First-principles data

| formula | space group | system | functional | remark | result |
|---|---|---|---|---|---|
| 4H-SiC | P63mc | Mg on Si's site next to Si on C's site, on the quasi-cubic site of C and the quasi-cubic site of Si, net spin 2 μB at charge +2 and 1 μB at charge +1, in a metastable form at charge +1 | HSE06 + one-dimensional multiphonon theory | one charge is never the lowest (negative U); it has rearranged away from the named sites; from an extrapolated curve; other routes probably dominate; such values missed their lab check badly, and real capture can be far faster | direct non-radiative multiphonon capture cross-section for electrons at 300 K, defect initially in charge state +2 3.7e-19 cm²; direct non-radiative multiphonon capture cross-section for electrons at 150 K, defect initially in charge state +2 4e-19 cm²; direct non-radiative multiphonon capture cross-section for electrons at 450 K, defect initially in charge state +2 5.6e-19 cm²; nonradiative electron capture coefficient at 300 K, direct multiphonon emission, for a center initially in charge state +2 7.3e-12 cm³/s; activation energy of the electron capture cross-section near 300 K, charge state +2 0.01 eV |
| Si-H/NH-terminated β-Si₃N₄(0001) at 6.0 and 6.0 nm⁻² respectively | - | etch step (*N)2(*NH)SiH + HF(g) + HF(g) → (*N)(*NH)SiHF + *NH + HF(g) (HF breaking the Si-N back bond (to *N), with a second HF as the proton's relay), 1.50 nm² cell | rev-vdW-DF2//r2SCAN+rVV10 | not checked against measurements | total binding energy of the two coadsorbed reactants relative to the free molecules and surface (negative if bound) -0.98 eV; overall reaction energy (isolated reactants to isolated products) 0.08 eV; ΔEr for the most favorable site identified (isolated reactants → isolated products) -0.39 eV; reaction energy from separated reactants to adsorbed products -0.27 eV |
| hafnium zirconium oxide HfZrO₄ | Pc | pair made of substitutional Sc on the Hf site and substitutional Si on the Hf site (ScHf–SiHf), polar orthorhombic phase, Hf and Zr in alternate (001) planes, charge 0, spin 1/2, about C1 symmetry, nucleus: Zr with 7 O at 2.04 to 2.34 Å, 3.53 Å from the atom with the most spin | r2SCAN on HSE06 geometries | a lower, rearranged state exists; the isotropic part lacks core polarization; in a test radical the isotropic part was over 25% off the all-electron value | ⁹¹Zr dipolar hyperfine term T (A∥ = a_iso + 2T) -0.20 MHz |
| tantalum silicide TaSi₂ | P6₂22 | substitutional Be on the Si site (BeSi), rich limits set by the pure elements or spontaneous vacancies, ignoring other compounds | optB86b-vdW on r2SCAN geometries | not checked against measurements | heat of solution of bulk beryllium at the Ta-rich limit -0.24 eV; heat of solution of bulk beryllium at the Si-rich limit 0.44 eV |
| Ru | Fm3̄m | in uniaxial strain normal to (110), lateral lattice held | r²SCAN | run without spin, though a magnetic state lies lower at the highest stress; past the first instability in r2SCAN | volumetric strain at a tensile strain of 6% 6.0 %; volumetric strain at a tensile strain of 9% 9.0 %; volumetric strain at a tensile strain of 12% 12.0 %; volumetric strain at a tensile strain of 15% 15.0 %; volumetric strain at a tensile strain of 18% 18.0 %; volumetric strain at a tensile strain of 21% 21.0 % |
| gaseous CoCl2(NCMe) | - | name: (acetonitrile)dichlorocobalt | binary-encounter-Bethe (BEB) theory on G0W0 levels//ωB97X-D3(BJ) | not checked against measurements | Maxwellian electron-impact ionization rate coefficient at Te = 2 eV 3.9e-16 m³/s; Maxwellian electron-impact ionization rate coefficient at Te = 3 eV 3.3e-15 m³/s; Maxwellian electron-impact ionization rate coefficient at Te = 5 eV 2.1e-14 m³/s; Maxwellian electron-impact ionization rate coefficient at Te = 10 eV 1.1e-13 m³/s |
| hydroxylated rutile SnO2(110), with 4.7 terminal OH and 4.7 bridging OH per nm² | - | reaction OH* + H2S → SH* + H2O (surface group's replacement), 1.29 nm² cell | transition-state theory on HSE06-D3(BJ)//r2SCAN+rVV10 | not checked against measurements; sensitive to the slab's thickness | lg(r/s⁻¹) per free surface site, gas → TS, 1 Torr, 100 °C -9.6; lg(r/s⁻¹) per free surface site, gas → TS, 1 Torr, 200 °C -7.2; lg(r/s⁻¹) per free surface site, gas → TS, 1 Torr, 300 °C -5.6; lg(r/s⁻¹) per free surface site, gas → TS, 1 Torr, 400 °C -4.5; log10 of the surface reaction rate constant in s⁻¹, starting from the adsorbed state, at 100 °C -4.4; log10 of the surface reaction rate constant in s⁻¹, starting from the adsorbed state, at 200 °C -1.1 |
| bare Ta(110) | - | O atom (bonded to 3 Ta of the surface) of reacted NO (split into N (on Ta) and O (on Ta)), coverage 0.81 per nm² | RPBE ΔSCF on r2SCAN+rVV10 geometries | not checked against measurements; other products may be lower | work-function-corrected O 1s binding energy shift vs. O with 2 bonded H neighbours in H₂O vapour (Φ of the adsorbate-free surface added) -4.62 eV |
| single Cu adatom on the Al(111) surface whose outermost layer is one-quarter Si | - | - | r2SCAN+rVV10 | this method missed its lab check on metal adatoms; the adatom is metastable, as it's lower once it enters or rearranges the surface; it's partly embedded in the top layer; the added element's arrangement is assumed | E_ads (vs. isolated atom, negative = bound) -3.417 eV |
| the reactant complex of the gas-phase ligand exchange ScH2Br + BH3 → ScH3 + BH2Br | - | singlet | PW6B95-D3(BJ)//ωB97X-D3(BJ) | not checked against measurements | enthalpy relative to the separated reactants at 298 K -257.8 kJ/mol |
| otherwise H-covered Si(001)-2×1 with rebonded SB steps | - | reaction SiH2CH3* + H* → SiH2* + CH4(g) (elimination from an adsorbed fragment; the group's CH3 leaves with the other site's H) at two neighbouring rebonded atoms at a step's foot (Si-SiH2CH3 and Si-H), 4.73 nm² cell | RPBE//r2SCAN+rVV10 | not checked against measurements; other bonds change too; the path's product lies well above the lowest | net reaction energy to the desorbed, separated products 1.17 eV; energy change of reaction up to the adsorbed products 1.27 eV; energy cost of desorbing the gaseous product from the surface -0.10 eV |
| InGaZnO₄ quenched into the amorphous state at 3 K ps⁻¹ | - | In atom (bonded to 6 O; 3.71 Å from the defect) at interstitial H (charge +1; as a hydroxyl; nearest metals Ga at 2.5 Å, In at 2.7 Å, Ga at 2.9 Å, In at 3.1 Å and Zn at 3.1 Å) | r²SCAN | not checked against measurements; a learned potential made the glass; without the cell's charged background, about 0.2 eV higher per unit of positive charge; with the core hole its sign may differ | In 1s binding energy shift without final-state effects, relative to the In average in the defect-free film 0.01 eV; In 1s binding energy shift without final-state effects, relative to the same atom in the absence of the defect 0.03 eV |
| bare monoclinic HfO2(001) | - | C atom (in C6H15O3Si; bonded to 3 H and C; one of 3 alike) of reacted Si(OEt)4 (split into C6H15O3Si (on Hf and O) and C2H5O (on Hf)), coverage 0.95 per nm² | r2SCAN+rVV10 | the surface is metastable, as it has a lower form; other products may be lower | C-H bond distance 1.09 Å; C-C bond distance 1.51 Å; vertical distance above the highest heavy atom of the adsorbate-free surface 2.9 Å |
| β-Ga₂O₃ | - | pair made of substitutional Ca on the Ga site and a missing O atom (CaGa–VO), on the O site with 3 Ga neighbours at a mean 1.91 Å and the Ga site with 6 O neighbours at a mean 2.00 Å, net spin 1 μB at charge 0 and 0 μB at charge -1, in a metastable form at charge -1 | DD-r2SCAN | one charge is never the lowest (negative U); the host also self-traps holes; such barriers missed their lab check, and real ones can be far lower | hole capture barrier from Marcus theory (initial charge state -1) 1.33 eV |
| IrSi | Pnma | Al on Si's site, rich limits set by the pure elements or spontaneous vacancies, ignoring other compounds | optB86b-vdW on r2SCAN geometries | not checked against measurements | heat of solution of bulk aluminum at the Ir-rich limit -1.12 eV; heat of solution of bulk aluminum at the Si-rich limit 0.17 eV |
| zincblende InAs | - | substitutional Sn on the As site (SnAs), charge +1, 2 unpaired electrons | r²SCAN | rough, as its electronic state depends on the k-points | minimum tin–indium separation r_min 2.74 Å; 2nd to 4th shortest Sn–In interatomic distance 2.80 Å |
| aqueous Zr–O hydrolysis (cluster: Zr(OH)₃-OZr(OH)₃, model for: ZrO₂, reagent: H2O, assisting species: NH₃) | - | 3 further explicit waters, etchant at 1 mol/L, hydrolysis | LC-ωPBE-D3(BJ)/SMD//B3LYP-D4 | this method missed its lab check; in ωB97M-V/SMD it lies below a neighboring minimum, so is no barrier from that side; includes the metal's uptake of water; the metal may hold too few waters; forms with a further bridge, which can be much lower, were left out | Gibbs energy of the activated complex for zirconium–oxygen bond rupture minus that of the isolated reactants at 25 °C -50.2 kJ/mol |
| a-InGaO (In:Ga = 1:5) | - | O atom (bonded to 3 Ga; 2.26 Å from the defect) at an O vacancy with one H 4.1 Å away (charge +1; as H on metal; the missing O was bonded to 3 Ga; the metals nearest to the vacant site are Ga at 2.2 Å, Ga at 2.6 Å, Ga at 2.9 Å, Ga at 3.1 Å and Ga at 3.1 Å) | r²SCAN | not checked against measurements; a learned potential made the glass; without the cell's charged background, about 0.2 eV higher per unit of positive charge; with the core hole its sign may differ | O 1s binding energy shift without final-state effects, relative to the O average in the defect-free film 0.11 eV; O 1s binding energy shift without final-state effects, relative to the same atom in the absence of the defect -0.60 eV |
| rock salt GaN with P on 2.08% of the anion sites | - | stress-free, Ga48PN47 cell | r2SCAN+rVV10 | - | V per cation 18.96 Å3 |
| a-InGaO (In:Ga = 3:1) | - | O atom (bonded to 4 In; 3.09 Å from the defect) at an O vacancy (charge 0; the missing O was bonded to 3 In and 1 Ga; nearest metals In at 1.8 Å, In at 2.0 Å, Ga at 2.1 Å, In at 2.7 Å and Ga at 3.7 Å) | HSE06 on r2SCAN geometries | such values missed their lab check; a learned potential made the glass; it may ionize in a larger cell | nuclear quadrupole coupling constant C_Q of ¹⁷O -2.90 MHz |
| amorphous InGaZnO_x (In/Ga/Zn molar ratio 4/1/1) | - | O atom (bonded to 3 In and 1 Zn at 2.02 to 2.39 Å), defect-free, quenched sample 6 | r²SCAN | such values missed their lab check; a learned potential made the glass | nuclear quadrupole coupling constant C_Q of ¹⁷O -3.30 MHz; electric field gradient asymmetry parameter 0.68 |
| amorphous InGaZnO_x (In/Ga/Zn molar ratio 1/3/6) | - | Ga atom (bonded to 4 O; 3.56 Å from the defect) at an O vacancy holding two H (charge 0; as two H on metals; the missing O was bonded to 1 Ga and 3 Zn; nearest metals Ga at 1.6 Å, Zn at 2.1 Å, Zn at 2.2 Å, Zn at 2.7 Å and Zn at 3.4 Å) | r²SCAN | such values missed their lab check; a learned potential made the glass; the sign means little, as η is near 1 | C_Q(⁷¹Ga) -14.6 MHz; electric field gradient asymmetry parameter 0.94 |
| amorphous InGaZnO_x (In/Ga/Zn molar ratio 2/3/1) | - | O atom (bonded to 1 In and 2 Ga; 2.79 Å from the defect) at interstitial H (charge +1; as a hydroxyl; nearest metals Ga at 2.5 Å, In at 2.6 Å, In at 2.8 Å, In at 2.8 Å and In at 3.1 Å) | HSE06 on r2SCAN geometries | such values missed their lab check; a learned potential made the glass | nuclear quadrupole coupling constant C_Q of ¹⁷O 5.19 MHz |
| cubic Y2O3 | Ia-3 | Ge on Y's site next to Si on Y's site, charge +1, spin 1/2, on the Y site with 6 O at a mean 2.28 Å and the Y site with 6 O at a mean 2.28 Å, about C1 symmetry, nucleus: O with 1 Ge at 1.85 Å and 3 Y at 2.36 to 2.48 Å, 1.85 Å from the atom with the most spin | HSE | this charge is never the stable one | smallest-magnitude principal value of the ¹⁷O hyperfine tensor -19.9 MHz; oxygen-17 hyperfine interaction tensor eigenvalue with the middle absolute value -20.2 MHz; oxygen-17 hyperfine interaction tensor eigenvalue farthest from zero -47.8 MHz; core contribution to the ¹⁷O Fermi contact term 6.96 MHz |
| a bilayer of GaSe-type GaInSe2 (Se-In-Ga-Se from the bottom) on GaSe-type GaInSe2 (Se-Ga-In-Se from the bottom) in AbbA CbbC stacking | - | sites lettered from the bottom, anions in capitals | optB86b-vdW | not checked against measurements; sensitive to the choice of valence shells | ΔE relative to AbbA BaaB stacking -0.86 meV per unit cell; interlayer spacing d (between the facing atomic planes) 3.061 Å |
| reaction Co(EtCp)2* → Co(EtCp)* + (EtCp)* on Si-terminated CoSi2(111) precovered with 4.7 I per nm² | - | 1.49 nm² cell | r2SCAN+rVV10//rev-vdW-DF2 | the same calculation in rev-vdW-DF2 missed its lab check on clean surfaces' barriers; DFT didn't follow the whole path | transition-state level on the energy profile, with the gas-phase reactant as zero 0.70 eV |
| Si–Si bond rupture in aqueous medium with HF as the etching species (silicon represented by the cluster Si(SiH₃)(OH)₂–SiH₃) | - | no further explicit waters, etchant at 1 mol/L, direct path with no adduct | PBE0-D3(BJ)/SMD//B3LYP-D4 | this method missed its lab check | effective activation Gibbs energy at 25 °C (maximum rise above the lowest preceding minimum, reactants included) 151.3 kJ/mol; per-bond log10 TST rate (rate in s⁻¹) for 1 M etchant at T = 25 °C -13.7 |
| P6_3mc GaN with a substitutional F_N concentration of 6.1×10²⁰ cm⁻³ (1.39% of N sites) | - | periodic array of neutral dopants, at the undoped r2SCAN lattice, site symmetry m | r²SCAN | not checked against measurements; another form is close in energy, and other methods may prefer it | lattice strain parallel to c on releasing the cell constraint 0.271 %; lattice strain perpendicular to the c axis upon cell relaxation 0.046 %; relative change in lattice parameter per unit dopant concentration 1.98 Å3; calculated band gap change due to dopant-induced lattice strain alone -0.032 eV |
| magnesium zinc selenide MgZn₇Se₈ | F4̄3m | substitutional Cr on the Zn site (CrZn), an ordered alloy, on the 4b site with 4 Se neighbours at a mean 2.47 Å | DD-RSH-CAM | less sure for a partly filled d or f shell; this method missed its lab check | donor level (0/+) above Ev 0.38 eV; donor ionization energy (0/+) 2.82 eV; acceptor ionization energy (-/0) 2.91 eV; acceptor level (-/0) below Ec 0.29 eV |
| polar o-HfO₂ with 6.25% of the cations replaced by Mg and 3.12% of the O sites left vacant as compensation | - | (111) film at 0% biaxial strain, one quasi-random Hf30Mg2O62 cell, lowest unconstrained path found for polarization reversal in 32 formula units | DFT-LDA | not checked against measurements | ferroelectric switching barrier 33.8 meV per formula unit |
| ionization equilibrium [Ca(H₃SiO₄)(H₂O)₆]⁺ ⇌ H⁺ + [Ca(H₂SiO₄)(H₂O)₆] in aqueous media | - | ligand, in any protonation state: silicate | r2SCAN-D4/SMD//B3LYP-D4 with 12 explicit outer waters | the same calculation in ωB97M-V/SMD missed its lab check; the method's mean absolute error on like measurements is 2.6 log units | −log₁₀ Ka (T = 25 °C) 9.3 |
| [Hg(C₃H₄N₂)(H₂O)₅]²⁺ + C₃H₄N₂ = [Hg(C₃H₄N₂)₂(H₂O)₂]²⁺ + 3 H₂O (aqueous) | - | ligand, in any protonation state: pyrazole | PBE0-D3(BJ)/SMD//B3LYP-D4 with 12 explicit outer waters | the same calculation in ωB97M-V/SMD missed its lab check; the method's mean absolute error on like measurements is 3.3 log units | decadic logarithm of the complexation constant at 25 °C 7.5 |